Calculated properties

compound, case, theory, remark, Bader charge on the attacked Nb atom [e], Bader charge on the leaving O atom [e], Bader charge of the oxygen from the molecule [e], Bader charge of the transferred hydrogen [e]
amorphous-phase Nb₂O₅, "reaction Nb-O + CH3OH → Nb-OCH3 + H-O of one molecule with one Nb-O bond, at the saddle point, site: 1.8 Å Nb–O bond selected for low product energy, Nb coordinated by 5 O, leaving O by 2 Nb, angle to the bond 142°", r2SCAN+rVV10, a learned potential made the glass; other bonds change too; the attacked bond doesn't fully break, 2.85, -1.21, -1.21, 0.63